Si (Fd-3m) with Zn on 3.12% of the Si sites (1.5×10²¹ cm⁻³), periodic array of neutral dopants, at the undoped r2SCAN lattice, no spin-orbit coupling by HSE06 on r2SCAN geometries (remark: this method missed its lab check) → rigid-band optical mass of the undoped host at the same hole density 0.430 mₑ, bare plasma energy for the same number of holes in the rigid bands of the undoped host 3.15 eV
2H-MoTe2 (P63/mmc) with V on 2% of the Mo sites (2.6×10²⁰ cm⁻³), bulk layered crystal, periodic array of neutral dopants, at the undoped r2SCAN+rVV10 lattice, no spin-orbit coupling by r2SCAN on r2SCAN+rVV10 geometries (remark: the same calculation in HSE06 missed its lab check; the sampled k-points may miss some valleys) → conductivity effective mass of the undoped host with an equal hole concentration in jellium 1.31 mₑ, unscreened plasma energy of the undoped host at the same hole concentration with a jellium background 0.523 eV
AlAs (F-43m) with Si on 3.12% of the As sites (6.8×10²⁰ cm⁻³), periodic array of neutral dopants, at the undoped r2SCAN lattice, no spin-orbit coupling by HSE06 on r2SCAN geometries (remark: this method missed its lab check) → rigid-band optical mass of the undoped host at the same hole density 0.531 mₑ, bare plasma energy for the same number of holes in the rigid bands of the undoped host 1.33 eV
cubic BN (F-43m) with S on 3.12% of the N sites (2.7×10²¹ cm⁻³), periodic array of neutral dopants, at the undoped r2SCAN lattice, no spin-orbit coupling by HSE06 on r2SCAN geometries (remark: this method missed its lab check) → optical effective mass of the undoped host in the rigid-band approximation at the same electron concentration 0.431 mₑ, bare plasma energy for the same number of electrons in the rigid bands of the undoped host 2.92 eV